Computed values

## (NO)(PF$_{6}$) (nitrosonium hexafluorophosphate) in R3, (3$\bar{2}$$\bar{1}$2) face
r²SCAN+rVV10 results
remark: perhaps lowered by a distortion
specific surface energy: 0.17 J/m2

## Cs$_{3}$ReO$_{5}$(010) slab in P2$_{1}$2$_{1}$2$_{1}$
r2SCAN results
specific surface energy: 0.22 J/m2

## SiCH3(0001) slab in P-3, trigonal
r²SCAN+rVV10 results
specific surface energy: 0.10 J/m2

## MnFeCo4GaSi in P4/mmm, (112) surface
r2SCAN results
specific surface energy: 2.31 J/m2

## LiCa3O in Pm-3m, (211) surface
r2SCAN results
specific surface energy: 0.58 J/m2

## NiPtO3 in Pna21, (001) surface
r²SCAN+U results
remark: may be polar
specific surface energy: 1.57 J/m2

## Re$_{2}$SeS$_{3}$(01$\bar{1}$) slab in P$\bar{1}$
r²SCAN+rVV10 results
specific surface energy: 0.72 J/m2

## AlGeO$_{2}$N(10$\bar{1}$) slab in Cc
r2SCAN results
remark: may be polar
specific surface energy: 1.90 J/m2

## BiSn4PTe4 in R3m, (0001) surface
r2SCAN results
specific surface energy: 0.29 J/m2

## post-perovskite CaPtO$_{3}$(130) slab
r2SCAN results
specific surface energy: 1.44 J/m2

## SiCF$_{8}$(221) slab in P$\bar{4}$3m
r²SCAN+rVV10 results
specific surface energy: 0.08 J/m2

## GaAlGeSiAs2 in P63mc, (21-30) surface
r²SCAN+rVV10 results
specific surface energy: 1.12 J/m2

## ThTc$_{2}$SiC(001) slab in Cmcm
r2SCAN results
specific surface energy: 2.17 J/m2

## Na$_{5}$Ca$_{3}$Pd(10$\bar{1}$0) slab in P$\bar{6}$2m
r2SCAN results
specific surface energy: 0.26 J/m2

## Ti$_{3}$Nb$_{4}$WC$_{8}$(01$\bar{1}$2) slab in R$\bar{3}$m
r2SCAN results
specific surface energy: 1.54 J/m2

## AlVTe2O8 in P21/c, (100) surface
r²SCAN+D4 results
specific surface energy: 0.26 J/m2